compound	symmetry	case	method	remark	electron effective mass [mₑ]
SnCSi$_{2}$O$_{8}$	C2, #5	-2.25% biaxial strain in the (001) plane, other dimensions held	GGA-PBE	-	0.64
Zn$_{2}$MgO$_{3}$	P3m1, #156	-	GGA-PBEsol	-	0.22
Al$_{2}$YLaO$_{6}$	I-42m, #121	-	DFT-LDA	-	0.63
Cd$_{3}$Mg$_{3}$S$_{5}$Se	P3m1, #156	-	revPBE	-	0.19
titanium orthosilicate	P2, #3	+3% shear strain between [100] and [001]	r²SCAN	doubtful	5.47
Pb2TiSnO6	I4mm	+1.5% biaxial strain in the (001) plane, other dimensions held	revPBE	-	0.89
CSi$_{3}$O$_{8}$	Fmm2, #42	-	GGA-PBEsol	-	0.62
BaSnZr2O6	Pmm2	-2.4% biaxial strain in the (010) plane	GGA-PBE	-	0.82
Al$_{2}$GeSiO$_{7}$	Cm, #8	-	r2SCAN+D3(BJ)-ATM	-	0.46
zinc(II) chloride	R-3m, #166	-	r2SCAN+D3(BJ)-ATM	doubtful	0.38
GeSn$_{5}$N$_{8}$	F-43m, #216	-	GGA-PBEsol	-	0.10
hafnium zirconate	Pmmn, #59	-3% biaxial strain in the (001) plane, other dimensions held	GGA-PBEsol	-	0.94
Tl$_{2}$Cs$_{2}$I$_{3}$Cl$_{3}$	R3m, #160	+1% biaxial strain in the (0001) plane	DFT-LDA	doubtful	0.25
Sn$_{2}$LaNaO$_{6}$	P4/mmm, #123	-	optB88-vdW	-	0.20
LaScBr4Cl2	Pm	+1.5% uniaxial strain along [001]	DFT-LDA	-	1.76
Na2YAuCl6	Fm-3m	at 2 GPa	optB88-vdW	-	0.41
kyanite (Al$_{2}$SiO$_{5}$)	-	at 1.5 GPa	PBEsol+D3	-	0.41
AlInCu$_{2}$Se$_{4}$	P-3m1, #164	+2.25% uniaxial strain along [11-20], other dimensions held	GGA-PBE	-	0.13
In3AlO6	R3	-2.4% uniaxial strain along [0001], other dimensions held	GGA-PBE	-	0.21
Zn$_{3}$CdS$_{2}$Te$_{2}$	P-4m2, #115	-	DFT-LDA	-	0.07
WSO$_{6}$	P4mm, #99	-	revTPSS	doubtful	0.55
InScN$_{2}$	R-3m, #166	-	DFT-LDA	-	0.70
InSc$_{2}$YN$_{4}$	I-4m2, #119	+2% biaxial strain in the (001) plane, other dimensions held	GGA-PBE	-	0.33
Zr$_{3}$HfSe$_{8}$	P-4m2, #115	-	GGA-PBE	-	0.52
HfSi$_{4}$C$_{5}$	I-4m2, #119	-	GFN1-xTB (tight binding)	-	0.92
NbScSr$_{2}$O$_{6}$	Amm2, #38	-	revPBE	-	1.18
ZnCdMgO$_{3}$	P2$_{1}$, #4	-	vdW-DF-C09	-	0.20
Sn$_{2}$NiPtZr$_{2}$	R3m, #160	-	GGA-PBEsol	-	0.84
Zr$_{2}$HfSiO$_{8}$	Amm2, #38	on the lattice of HfZr2GeO8	r²SCAN	-	0.81
zirconium orthogermanate	P-42$_{1}$m, #113	-	GGA-PBE	-	0.55
TiGeSi4N8	I-4	-	GFN1-xTB (tight binding)	-	4.06
beta-MgCl2	P-3m1	+1.5% biaxial strain in the (0001) plane	PBEsol+D3(BJ)	-	0.36